compound & space group & functional & result \\
\hline
Mn8Co & I4/mmm & r²SCAN & electrons per atom (filled shells, Mn 3d) 5.6; band centre from the Fermi level (filled shells, Mn 3d) -3.42 eV; electrons per atom (filled shells, Co 3d) 7.9; band centre from the Fermi level (filled shells, Co 3d) -2.21 eV \\
Na$_{4}$CdU$_{3}$N$_{8}$ & R$\bar{3}$m, rhombohedral & r²SCAN & electrons per atom (filled shells, Cd 4d) 10; band centre from the valence band top (filled shells, Cd 4d) -7.75 eV; electrons per atom (filled shells, U 6d) 2.0; band centre from the valence band top (filled shells, U 6d) -3.11 eV; electrons per atom (filled shells, U 5f) 2.6; band centre from the valence band top (filled shells, U 5f) -1.67 eV \\
FeRuIr3 & C2/m & r²SCAN & electrons per atom (filled shells, Fe 3d) 6.6; band centre from the Fermi level (filled shells, Fe 3d) -3.23 eV; electrons per atom (filled shells, Ru 4d) 7.2; band centre from the Fermi level (filled shells, Ru 4d) -3.48 eV; electrons per atom (filled shells, Ir 5d) 7.9; band centre from the Fermi level (filled shells, Ir 5d) -3.98 eV \\
W$_{2}$As$_{3}$ & C2/m, monoclinic & r²SCAN & electrons per atom (filled shells, W 5d) 5.1; band centre from the Fermi level (filled shells, W 5d) -3.03 eV; electrons per atom (filled shells, As 4s) 1.6; band centre from the Fermi level (filled shells, As 4s) -11.58 eV; electrons per atom (filled shells, As 4p) 3.4; band centre from the Fermi level (filled shells, As 4p) -3.98 eV \\